Relaxed structures from a DFT study of these cases:
- P on Si's site with added H near the interface of SiO2 on Si(001) (model 3)
- P on Si's site near the interface of SiO2 on Si(001) (model 3)

They can include metastable forms and reference structures, such as a clean host or a free molecule. Learned potentials proposed many of the starting structures, and made any amorphous part.

A periodic cell (H7O69PSi132, charge +1, net moment 1 μB), relaxed in HSE06:
209
Lattice="10.8886 0 0 0 10.8886 0 0.5359 0.1607 30.0152" pbc="T T T"
O 2.806 8.2 0.179
O 8.305 2.725 0.271
Si 4.39 4.127 0.63
Si 1.651 7.108 0.613
Si 3.923 9.325 0.638
Si 1.275 1.291 0.716
Si 9.131 9.121 0.749
Si 7.236 1.578 0.778
Si 9.423 3.789 0.844
Si 7.442 7.401 0.782
Si 2.816 5.426 1.859
Si 2.812 0.042 1.975
Si 8.313 5.542 1.971
Si 0.073 8.217 1.965
Si 5.564 8.223 1.956
Si 5.66 2.788 2.055
Si 8.289 10.864 2.103
Si 10.925 2.626 2.181
Si 4.21 1.403 3.322
Si 1.48 4.099 3.324
Si 4.203 6.781 3.274
Si 1.424 9.583 3.339
Si 6.964 4.199 3.386
Si 9.706 6.804 3.381
Si 6.83 9.583 3.409
Si 9.613 1.289 3.527
Si 2.806 8.166 4.621
Si 2.845 2.752 4.692
Si 8.279 2.789 4.74
Si 0.154 5.446 4.74
Si 5.546 5.49 4.727
Si 8.268 8.182 4.683
Si 5.516 0.061 4.752
Si 0.125 10.86 4.818
Si 4.124 9.541 6.018
Si 1.484 1.391 6.085
Si 6.894 1.446 6.065
Si 4.196 4.114 6.071
Si 9.671 4.103 6.109
Si 1.498 6.826 6.079
Si 6.922 6.849 6.081
Si 9.607 9.505 6.109
Si 8.283 0.087 7.386
Si 5.546 2.766 7.443
Si 2.856 5.47 7.449
Si 8.272 5.462 7.444
Si 5.487 8.197 7.374
Si 2.821 10.9 7.427
Si 11.018 2.727 7.465
Si 10.999 8.17 7.453
Si 6.659 9.814 8.574
Si 4.156 1.415 8.764
Si 9.643 1.366 8.826
Si 1.514 4.075 8.801
Si 6.943 4.083 8.808
Si 9.74 6.707 8.815
Si 4.218 6.832 8.821
Si 1.483 9.524 8.796
H 7.613 8.792 9.502
Si 5.471 0.117 10.161
Si 2.858 2.738 10.167
Si 8.291 2.728 10.191
Si 11.069 5.378 10.192
Si 5.61 5.457 10.152
Si 2.84 8.18 10.175
Si 11.011 10.86 10.155
P 8.563 7.866 10.379
Si 1.522 1.329 11.515
Si 6.882 1.393 11.538
Si 4.264 4.081 11.534
Si 1.53 6.756 11.529
Si 4.196 9.575 11.511
Si 9.689 4.054 11.556
Si 6.99 6.728 11.599
Si 9.695 9.462 11.554
Si 5.612 8.226 12.798
Si 8.197 10.8 12.788
Si 11.074 2.677 12.862
Si 2.933 5.431 12.895
Si 11.011 8.05 12.879
Si 2.865 10.904 12.947
Si 5.575 2.76 12.986
Si 8.356 5.39 12.97
Si 9.614 1.262 14.041
Si 1.576 4.034 14.222
Si 4.323 6.865 14.19
Si 1.473 9.418 14.155
Si 6.899 9.502 14.267
Si 4.212 1.394 14.375
Si 6.975 4.118 14.37
Si 9.676 6.769 14.353
Si 10.894 10.722 15.388
Si 8.401 2.625 15.51
Si 2.862 8.145 15.52
Si 11.123 5.367 15.587
Si 5.786 5.742 15.661
Si 8.263 8.165 15.652
Si 5.592 10.89 15.671
Si 3.053 2.953 15.755
O 1.052 0.875 16.092
Si 10.119 3.623 16.759
Si 7.283 1.13 16.922
Si 4.228 4.607 16.863
Si 1.809 6.54 16.889
Si 4.026 9.614 16.888
Si 9.409 9.731 16.902
Si 0.826 1.992 17.243
O 2.343 2.581 17.235
Si 6.921 7.112 17.276
O 3.025 5.582 17.417
O 8.353 10.879 17.421
H 3.095 10.547 17.577
O 5.04 3.988 18.122
H 9.671 4.016 18.104
O 6.774 1.993 18.202
O 1.079 7.194 18.181
O 10.002 8.963 18.215
Si 5.387 8.531 18.4
O 11.192 1.215 18.553
Si 6.326 3.39 18.884
O 7.566 4.442 18.907
O 9.573 6.42 18.951
Si 10.631 7.658 18.951
Si 8.003 6 19.149
O 5.992 9.813 19.241
O 4.771 7.512 19.53
Si 10.926 1.227 20.148
O 5.847 3.101 20.376
O 11.06 8.119 20.434
O 9.34 1.168 20.516
O 0.681 2.592 20.681
O 7.733 6.298 20.729
Si 5.66 10.39 20.728
O 0.71 10.76 20.737
O 4.675 0.776 20.758
O 3.264 2.946 21.013
Si 4.568 7.658 21.14
Si 4.723 2.324 21.233
O 1.601 4.949 21.421
Si 10.945 9.424 21.385
O 7.051 10.871 21.362
O 3.048 7.245 21.483
O 4.924 9.191 21.536
Si 8.606 0.231 21.63
Si 1.795 3.331 21.578
O 9.365 9.693 21.626
O 5.536 6.681 21.972
Si 7.023 6.099 22.181
Si 2.338 6.065 22.331
O 6.975 4.545 22.642
O 5.221 2.503 22.761
O 0.79 9.155 22.785
O 8.752 0.925 23.07
O 1.541 2.799 23.076
O 3.483 5.248 23.127
O 1.352 6.696 23.433
O 7.732 6.946 23.363
Si 6.202 3.482 23.6
H 1.97 3.221 23.824
Si 0.67 8.059 23.961
O 10.028 7.736 24.268
O 7.216 2.55 24.436
Si 8.094 1.196 24.51
O 5.328 4.325 24.67
Si 3.924 5.108 24.663
Si 8.589 7.215 24.709
O 7.183 10.803 24.943
O 2.737 4.216 25.324
O 4.068 6.558 25.341
O 1.359 8.621 25.289
O 9.319 1.438 25.533
O 8.726 5.819 25.534
O 7.953 8.366 25.663
O 5.439 8.822 25.74
Si 6.882 9.552 25.933
H 2.827 10.599 25.871
O 0.755 2.693 26.169
Si 4.543 7.653 26.432
Si 2.143 9.434 26.441
Si 10.155 2.237 26.648
Si 2.03 3.57 26.621
O 9.356 3.611 26.997
Si 8.969 5.189 27.003
O 3.243 8.39 27.057
O 3.119 2.624 27.343
O 5.303 4.146 27.437
O 6.917 10.177 27.437
O 5.393 6.829 27.55
O 1.623 4.773 27.609
O 1.095 9.953 27.566
O 10.181 6.024 27.713
O 5.365 1.446 27.767
O 7.605 5.368 27.845
O 10.354 1.189 27.877
Si 4.566 2.822 28.023
Si 6.022 5.445 28.108
Si 6.147 0.228 28.503
Si 0.574 5.525 28.57
Si 11.022 10.77 28.573
O 9.913 9.754 29.194
O 1.376 6.718 29.309
O 5.098 10.195 29.327
H 7.688 7.314 29.369
O 7.204 0.926 29.502
O 4.395 3.128 29.609
O 10.906 4.461 29.643
O 5.761 5.362 29.716
H 2.355 2.394 29.755
O 0.948 0.348 29.888

A periodic cell (H7O69PSi132, charge +1, net moment 1 μB), relaxed in HSE06:
209
Lattice="10.8886 0 0 0 10.8886 0 0.5359 0.1607 30.0152" pbc="T T T"
O 2.84 8.163 0.187
O 8.337 2.667 0.267
Si 4.424 4.101 0.647
Si 1.685 7.073 0.626
Si 3.961 9.288 0.633
Si 1.303 1.267 0.733
Si 7.26 1.538 0.794
Si 9.447 3.738 0.841
Si 7.481 7.363 0.807
Si 9.172 9.089 0.773
Si 2.846 5.397 1.879
Si 2.867 0.016 1.962
Si 8.339 5.478 1.971
Si 0.121 8.187 1.984
Si 5.597 8.192 1.97
Si 5.694 2.758 2.075
Si 8.319 10.83 2.123
Si 0.056 2.592 2.2
Si 4.242 1.371 3.341
Si 1.506 4.064 3.337
Si 4.241 6.749 3.292
Si 1.512 9.55 3.335
Si 7 4.148 3.424
Si 9.743 6.739 3.354
Si 6.86 9.556 3.426
Si 9.637 1.252 3.552
Si 8.283 8.088 4.636
Si 2.87 2.724 4.708
Si 0.182 5.415 4.748
Si 5.57 5.454 4.744
Si 2.874 8.14 4.666
Si 8.309 2.733 4.796
Si 0.222 10.848 4.779
Si 5.542 10.913 4.78
Si 9.877 9.242 5.89
Si 1.52 1.372 6.115
Si 6.853 1.442 6.119
Si 4.202 4.098 6.094
Si 9.694 4.087 6.127
Si 1.547 6.776 6.083
Si 6.942 6.814 6.095
Si 4.191 9.517 6.09
H 8.962 10.175 6.821
Si 0.147 2.72 7.475
Si 5.534 2.772 7.477
Si 2.873 5.444 7.462
Si 8.288 5.445 7.454
Si 0.193 8.091 7.471
Si 5.571 8.168 7.451
Si 2.852 10.885 7.457
Si 8.034 0.277 7.731
Si 4.202 1.372 8.802
Si 1.498 4.09 8.819
Si 6.939 4.093 8.828
Si 4.211 6.826 8.834
Si 9.661 6.787 8.82
Si 1.479 9.533 8.808
Si 9.664 1.442 8.909
Si 6.847 9.538 8.897
P 8.285 8.156 10.129
Si 5.514 0.055 10.223
Si 2.862 2.73 10.174
Si 8.278 2.774 10.247
Si 11.02 5.432 10.187
Si 5.593 5.468 10.166
Si 2.834 8.194 10.186
Si 11.003 10.871 10.171
Si 1.497 1.359 11.525
Si 4.24 4.098 11.542
Si 1.501 6.781 11.527
Si 6.954 6.839 11.53
Si 9.599 9.49 11.492
Si 6.863 1.421 11.572
Si 9.667 4.119 11.585
Si 4.146 9.604 11.558
Si 10.939 8.079 12.829
Si 5.571 8.252 12.812
Si 8.181 10.839 12.809
Si 11.048 2.717 12.867
Si 2.903 5.455 12.894
Si 8.322 5.495 12.933
Si 5.543 2.789 13.001
Si 2.816 10.944 12.972
Si 9.593 1.305 14.052
Si 1.4 9.448 14.129
Si 1.554 4.062 14.228
Si 4.287 6.889 14.194
Si 6.948 4.186 14.337
Si 6.869 9.533 14.27
Si 4.18 1.424 14.392
Si 9.646 6.816 14.355
Si 10.862 10.758 15.398
Si 8.363 2.681 15.493
Si 2.808 8.178 15.493
Si 11.09 5.395 15.579
Si 5.756 5.774 15.663
Si 8.236 8.207 15.66
Si 5.559 10.911 15.677
Si 3.027 2.987 15.768
O 1.041 0.89 16.102
Si 10.09 3.648 16.754
Si 7.244 1.174 16.908
Si 4.2 4.645 16.872
Si 1.774 6.575 16.873
Si 3.985 9.629 16.883
Si 9.375 9.776 16.912
Si 0.8 2.016 17.243
O 2.311 2.617 17.245
Si 6.897 7.139 17.274
O 2.994 5.628 17.409
O 8.326 10.937 17.416
H 3.062 10.562 17.583
O 5 4.039 18.146
H 9.65 4.043 18.102
O 6.728 2.034 18.185
O 1.045 7.243 18.158
O 9.96 9.007 18.229
Si 5.356 8.544 18.395
O 11.168 1.24 18.557
Si 6.292 3.425 18.885
O 7.539 4.469 18.902
O 9.55 6.451 18.939
Si 10.602 7.694 18.943
Si 7.982 6.025 19.146
O 5.958 9.831 19.231
O 4.763 7.52 19.535
Si 10.913 1.242 20.152
O 5.83 3.118 20.38
O 11.049 8.135 20.427
O 9.328 1.179 20.522
O 0.67 2.603 20.691
O 7.73 6.309 20.732
Si 5.648 10.399 20.726
O 0.7 10.774 20.736
O 4.667 0.786 20.765
O 3.254 2.949 21.033
Si 4.57 7.663 21.147
Si 4.716 2.333 21.242
O 1.598 4.955 21.434
Si 10.94 9.435 21.384
O 7.045 10.872 21.352
O 3.052 7.245 21.493
O 4.922 9.197 21.54
Si 8.597 0.235 21.631
Si 1.784 3.336 21.592
O 9.36 9.7 21.629
O 5.541 6.69 21.982
Si 7.027 6.101 22.186
Si 2.343 6.066 22.342
O 6.979 4.545 22.643
O 5.226 2.504 22.767
O 0.791 9.159 22.78
O 8.744 0.926 23.072
O 1.522 2.806 23.088
O 3.485 5.245 23.139
O 1.362 6.702 23.445
O 7.747 6.935 23.371
Si 6.211 3.481 23.605
H 1.966 3.216 23.835
Si 0.68 8.068 23.962
O 10.04 7.743 24.277
O 7.22 2.547 24.445
Si 8.095 1.19 24.517
O 5.34 4.325 24.676
Si 3.93 5.098 24.672
Si 8.606 7.206 24.714
O 7.186 10.794 24.946
O 2.754 4.19 25.332
O 1.377 8.638 25.282
O 4.072 6.544 25.357
O 9.324 1.426 25.539
O 8.755 5.813 25.543
O 7.963 8.354 25.667
O 5.45 8.808 25.76
Si 6.894 9.54 25.936
H 2.854 10.597 25.901
O 0.773 2.664 26.184
Si 4.552 7.637 26.448
Si 2.159 9.428 26.451
Si 2.049 3.544 26.631
Si 10.166 2.217 26.656
O 9.375 3.596 27.002
Si 8.989 5.175 27.01
O 3.249 8.374 27.068
O 3.139 2.604 27.36
O 6.951 10.166 27.438
O 5.323 4.124 27.451
O 1.641 4.752 27.611
O 5.401 6.808 27.565
O 1.104 9.936 27.574
O 10.198 6.002 27.734
O 5.386 1.422 27.785
O 7.621 5.355 27.846
O 10.358 1.166 27.884
Si 4.587 2.8 28.039
Si 6.039 5.426 28.119
Si 6.17 0.199 28.509
Si 0.595 5.494 28.581
Si 11.037 10.753 28.584
O 9.939 9.733 29.221
O 1.4 6.68 29.329
O 5.126 10.142 29.311
H 7.726 7.29 29.391
O 7.215 0.883 29.529
O 4.424 3.104 29.626
O 10.932 4.416 29.645
O 5.789 5.337 29.729
H 2.378 2.391 29.788
O 0.976 0.337 29.89

A periodic cell (H7O69PSi132), relaxed in HSE06:
209
Lattice="10.8886 0 0 0 10.8886 0 0.5359 0.1607 30.0152" pbc="T T T"
O 2.828 8.19 0.182
O 8.324 2.71 0.279
Si 1.675 7.099 0.635
Si 1.301 1.284 0.735
Si 4.418 4.124 0.652
Si 3.946 9.312 0.653
Si 7.254 1.569 0.798
Si 7.475 7.391 0.809
Si 9.167 9.114 0.781
Si 9.441 3.777 0.858
Si 2.843 5.424 1.882
Si 2.838 0.029 1.991
Si 8.339 5.525 1.995
Si 0.116 8.211 2.002
Si 5.59 8.214 1.973
Si 5.684 2.781 2.079
Si 8.307 10.853 2.122
Si 0.055 2.616 2.193
Si 4.232 1.389 3.342
Si 1.501 4.09 3.335
Si 4.234 6.775 3.303
Si 6.99 4.184 3.419
Si 9.729 6.795 3.397
Si 1.487 9.567 3.383
Si 6.851 9.571 3.432
Si 9.637 1.276 3.541
Si 2.867 2.744 4.704
Si 0.18 5.441 4.75
Si 2.885 8.169 4.695
Si 8.285 8.163 4.705
Si 5.531 0.043 4.776
Si 8.3 2.759 4.77
Si 5.576 5.489 4.755
Si 0.158 10.851 4.824
Si 1.511 1.382 6.095
Si 6.91 1.408 6.093
Si 4.215 4.108 6.085
Si 9.698 4.088 6.11
Si 1.523 6.819 6.094
Si 6.93 6.855 6.126
Si 4.237 9.514 6.13
Si 9.635 9.5 6.103
Si 8.313 0.053 7.396
Si 8.285 5.435 7.432
Si 2.838 10.881 7.435
Si 0.158 2.732 7.468
Si 5.554 2.746 7.452
Si 2.887 5.481 7.463
Si 11.002 8.152 7.456
Si 5.689 8.272 7.56
Si 4.159 1.395 8.771
Si 9.66 1.371 8.8
Si 1.518 4.101 8.801
Si 6.943 4.076 8.809
Si 9.68 6.733 8.811
Si 4.259 6.855 8.81
Si 1.48 9.517 8.799
Si 7.104 9.742 9.013
Si 5.589 5.444 10.148
P 8.327 8.031 10.136
H 8.065 10.508 10.073
Si 10.992 10.855 10.141
Si 5.467 0.092 10.163
Si 2.848 2.732 10.162
Si 8.277 2.703 10.181
Si 11.035 5.4 10.176
Si 2.84 8.171 10.167
Si 9.572 9.462 11.439
Si 1.498 1.327 11.499
Si 6.84 1.397 11.544
Si 4.238 4.083 11.528
Si 9.665 4.057 11.533
Si 1.503 6.765 11.515
Si 6.976 6.773 11.52
Si 4.163 9.59 11.512
Si 11.048 2.682 12.842
Si 10.935 8.073 12.796
Si 5.588 8.228 12.773
Si 8.173 10.81 12.77
Si 2.904 5.438 12.877
Si 8.33 5.427 12.916
Si 2.829 10.912 12.943
Si 5.547 2.777 12.981
Si 9.585 1.272 14.024
Si 1.405 9.422 14.105
Si 1.553 4.038 14.201
Si 4.293 6.878 14.166
Si 6.873 9.51 14.245
Si 6.949 4.154 14.332
Si 9.655 6.783 14.313
Si 4.183 1.402 14.364
Si 10.861 10.732 15.368
Si 8.365 2.648 15.477
Si 2.812 8.158 15.475
Si 11.093 5.375 15.554
Si 5.756 5.757 15.64
Si 8.239 8.17 15.625
Si 3.026 2.962 15.738
Si 5.561 10.891 15.653
O 1.029 0.858 16.1
Si 10.088 3.63 16.728
Si 4.2 4.621 16.841
Si 7.25 1.145 16.89
Si 1.778 6.549 16.851
Si 3.987 9.612 16.861
Si 9.373 9.743 16.876
Si 0.797 2.002 17.221
O 2.312 2.594 17.221
Si 6.896 7.123 17.254
O 2.996 5.599 17.396
O 8.323 10.898 17.4
H 3.068 10.539 17.575
O 5.005 4.008 18.115
H 9.653 4.021 18.08
O 1.048 7.208 18.147
O 6.741 2.007 18.178
O 9.965 8.981 18.201
Si 5.357 8.531 18.375
O 11.171 1.25 18.554
Si 6.295 3.402 18.86
O 7.538 4.452 18.897
O 9.548 6.43 18.934
Si 10.603 7.671 18.918
Si 7.975 6.012 19.126
O 5.959 9.816 19.224
O 4.76 7.513 19.524
Si 10.907 1.237 20.142
O 5.824 3.107 20.358
O 11.044 8.123 20.405
O 9.322 1.173 20.516
O 0.659 2.591 20.709
O 7.722 6.303 20.717
Si 5.643 10.389 20.711
O 0.691 10.764 20.721
O 4.66 0.777 20.755
O 3.248 2.942 21.023
Si 4.564 7.658 21.131
Si 4.713 2.326 21.223
O 7.036 10.867 21.348
O 1.593 4.946 21.435
Si 10.93 9.423 21.36
O 3.046 7.24 21.484
O 4.912 9.193 21.53
Si 8.59 0.226 21.62
Si 1.782 3.328 21.592
O 9.35 9.688 21.611
O 5.535 6.69 21.974
Si 7.022 6.103 22.171
Si 2.337 6.064 22.335
O 6.972 4.548 22.634
O 5.222 2.504 22.749
O 0.78 9.152 22.758
O 8.741 0.909 23.066
O 1.537 2.804 23.095
O 3.48 5.249 23.135
O 1.353 6.701 23.437
O 7.741 6.939 23.358
Si 6.203 3.481 23.59
H 1.973 3.228 23.838
Si 0.671 8.071 23.948
O 10.031 7.75 24.269
O 7.219 2.549 24.425
Si 8.097 1.194 24.508
O 5.33 4.317 24.666
Si 3.929 5.104 24.668
Si 8.595 7.215 24.706
O 7.186 10.805 24.955
O 2.745 4.213 25.334
O 4.082 6.553 25.345
O 1.371 8.648 25.264
O 9.328 1.446 25.522
O 8.746 5.823 25.534
O 7.951 8.363 25.659
O 5.442 8.823 25.757
Si 6.886 9.552 25.944
H 2.849 10.6 25.89
O 0.769 2.687 26.187
Si 4.547 7.647 26.443
Si 2.148 9.435 26.44
Si 2.044 3.567 26.638
Si 10.162 2.233 26.652
O 9.365 3.611 26.993
Si 8.986 5.191 27.005
O 3.236 8.377 27.052
O 3.139 2.625 27.354
O 5.324 4.142 27.442
O 6.933 10.176 27.446
O 1.639 4.773 27.619
O 5.397 6.823 27.559
O 1.09 9.948 27.555
O 10.201 6.021 27.713
O 5.38 1.44 27.779
O 7.618 5.376 27.838
O 10.348 1.175 27.871
Si 4.586 2.82 28.039
Si 6.038 5.442 28.12
Si 6.163 0.223 28.52
Si 0.588 5.521 28.586
Si 11.033 10.766 28.58
O 9.941 9.748 29.219
O 1.39 6.709 29.329
O 5.115 10.182 29.333
H 7.73 7.309 29.392
O 7.219 0.922 29.515
O 4.422 3.131 29.62
O 10.91 4.448 29.641
O 5.787 5.355 29.725
H 2.395 2.396 29.791
O 0.983 0.361 29.868

A periodic cell (H7O69PSi132), relaxed in HSE06:
209
Lattice="10.8886 0 0 0 10.8886 0 0.5359 0.1607 30.0152" pbc="T T T"
O 2.804 8.203 0.172
O 8.302 2.727 0.266
Si 4.391 4.13 0.638
Si 1.65 7.111 0.618
Si 3.921 9.327 0.641
Si 1.278 1.293 0.723
Si 7.234 1.581 0.781
Si 9.42 3.791 0.846
Si 7.443 7.403 0.787
Si 9.132 9.123 0.755
Si 2.814 5.43 1.861
Si 2.811 0.041 1.981
Si 8.314 5.542 1.976
Si 0.074 8.219 1.971
Si 5.563 8.226 1.958
Si 5.66 2.79 2.061
Si 8.286 10.866 2.105
Si 10.922 2.629 2.179
Si 4.208 1.405 3.327
Si 1.476 4.102 3.326
Si 4.201 6.785 3.276
Si 1.426 9.581 3.348
Si 6.966 4.197 3.394
Si 9.703 6.808 3.386
Si 6.826 9.587 3.413
Si 9.612 1.292 3.527
Si 2.811 8.167 4.634
Si 2.841 2.755 4.695
Si 0.151 5.449 4.743
Si 5.544 5.494 4.725
Si 8.264 8.186 4.689
Si 5.512 0.065 4.758
Si 8.279 2.785 4.75
Si 0.121 10.863 4.817
Si 4.129 9.542 6.031
Si 1.478 1.394 6.085
Si 6.893 1.443 6.076
Si 4.193 4.121 6.071
Si 9.668 4.106 6.114
Si 1.493 6.828 6.085
Si 6.906 6.858 6.082
Si 9.599 9.52 6.112
Si 8.259 0.075 7.403
Si 5.542 2.772 7.444
Si 8.263 5.472 7.433
Si 5.502 8.219 7.393
Si 10.986 8.175 7.446
Si 2.813 10.903 7.429
Si 11.02 2.733 7.469
Si 2.852 5.468 7.454
Si 6.762 9.711 8.685
Si 4.163 1.406 8.763
Si 9.636 1.368 8.814
Si 1.535 4.056 8.814
Si 6.94 4.091 8.805
Si 9.725 6.716 8.794
Si 4.217 6.839 8.81
Si 1.472 9.525 8.795
H 7.599 8.839 9.556
Si 5.482 0.105 10.137
Si 5.605 5.47 10.148
Si 10.994 10.862 10.148
Si 2.873 2.719 10.174
Si 8.289 2.732 10.188
Si 11.062 5.381 10.153
Si 2.835 8.18 10.171
P 8.898 7.532 10.707
Si 1.51 1.326 11.511
Si 6.863 1.401 11.526
Si 4.263 4.09 11.53
Si 9.676 4.081 11.543
Si 1.502 6.766 11.516
Si 9.68 9.47 11.543
Si 4.186 9.592 11.5
Si 6.98 6.74 11.586
Si 11.057 2.687 12.842
Si 5.6 8.234 12.776
Si 8.185 10.811 12.766
Si 2.919 5.444 12.876
Si 11.01 8.087 12.875
Si 2.851 10.902 12.947
Si 5.571 2.769 12.985
Si 8.316 5.39 12.967
Si 9.612 1.256 14.026
Si 1.568 4.038 14.203
Si 4.323 6.868 14.176
Si 1.49 9.403 14.174
Si 6.893 9.506 14.249
Si 9.667 6.774 14.32
Si 4.205 1.395 14.361
Si 6.982 4.099 14.384
Si 10.896 10.718 15.378
Si 8.406 2.609 15.513
Si 2.882 8.142 15.533
Si 11.116 5.379 15.564
Si 5.781 5.734 15.65
Si 8.262 8.163 15.632
Si 3.046 2.954 15.736
Si 5.594 10.894 15.659
O 1.038 0.876 16.099
Si 10.117 3.636 16.744
Si 4.221 4.604 16.849
Si 7.288 1.12 16.919
Si 1.81 6.534 16.878
Si 4.041 9.617 16.892
Si 9.404 9.726 16.887
Si 0.821 2.008 17.232
O 2.342 2.585 17.224
Si 6.919 7.111 17.258
O 3.014 5.567 17.421
O 8.346 10.862 17.432
H 3.107 10.542 17.59
O 5.033 3.977 18.111
H 9.675 4.027 18.093
O 6.774 1.982 18.205
O 1.078 7.179 18.18
O 10.002 8.957 18.203
Si 5.401 8.532 18.397
O 11.191 1.242 18.557
Si 6.32 3.384 18.868
O 7.559 4.438 18.906
Si 10.627 7.651 18.935
O 9.568 6.415 18.954
Si 7.993 6 19.13
O 6.014 9.803 19.258
O 4.779 7.516 19.535
Si 10.917 1.233 20.143
O 5.839 3.103 20.367
O 11.055 8.115 20.423
O 9.332 1.171 20.517
O 0.667 2.589 20.708
O 7.722 6.299 20.717
Si 5.662 10.389 20.731
O 0.698 10.761 20.728
O 4.672 0.773 20.755
O 3.256 2.94 21.016
Si 4.572 7.662 21.139
Si 4.72 2.323 21.222
O 1.6 4.947 21.427
Si 10.935 9.421 21.367
O 7.042 10.882 21.385
O 3.051 7.245 21.483
O 4.92 9.195 21.545
Si 8.602 0.23 21.629
Si 1.791 3.329 21.586
O 9.355 9.688 21.614
O 5.536 6.689 21.983
Si 7.024 6.102 22.17
Si 2.339 6.067 22.329
O 6.974 4.548 22.637
O 5.219 2.504 22.752
O 0.779 9.156 22.771
O 8.767 0.915 23.073
O 1.548 2.806 23.09
O 3.483 5.251 23.129
O 1.353 6.7 23.431
O 7.745 6.944 23.353
Si 6.202 3.482 23.59
H 1.985 3.232 23.832
Si 0.671 8.066 23.952
O 10.033 7.742 24.278
O 7.219 2.548 24.422
Si 8.098 1.195 24.506
O 5.328 4.319 24.665
Si 3.927 5.108 24.662
Si 8.591 7.216 24.704
O 7.183 10.805 24.942
O 2.739 4.22 25.326
O 4.075 6.558 25.339
O 1.369 8.639 25.271
O 9.318 1.442 25.534
O 8.726 5.821 25.53
O 7.947 8.366 25.656
O 5.436 8.825 25.741
Si 6.879 9.555 25.933
H 2.837 10.605 25.883
O 0.756 2.697 26.17
Si 4.543 7.653 26.434
Si 2.144 9.439 26.439
Si 10.155 2.24 26.65
Si 2.031 3.574 26.625
O 9.356 3.615 26.993
Si 8.97 5.193 27
O 3.238 8.387 27.052
O 3.121 2.629 27.343
O 5.304 4.149 27.434
O 6.915 10.181 27.435
O 5.393 6.831 27.549
O 1.622 4.779 27.607
O 1.087 9.953 27.556
O 10.183 6.029 27.704
O 5.364 1.447 27.763
O 7.604 5.372 27.838
O 10.354 1.19 27.874
Si 4.568 2.826 28.026
Si 6.023 5.446 28.112
Si 6.145 0.231 28.506
Si 0.572 5.529 28.572
Si 11.023 10.77 28.575
O 9.915 9.756 29.195
O 1.374 6.722 29.308
O 5.094 10.196 29.323
H 7.692 7.319 29.372
O 7.202 0.932 29.498
O 4.398 3.134 29.607
O 10.896 4.461 29.632
O 5.763 5.361 29.715
H 2.361 2.395 29.761
O 0.96 0.351 29.877
